Calculated properties

Within r2SCAN meta-GGA, the Rh_Cu-O_i pair in Cu (Fm-3m) (108-site supercell, 2.06 Å apart, sharing 4 host neighbours, O beside 5 Cu) is found to have a d<sub>min</sub>(O-Cu) of 1.92 Å.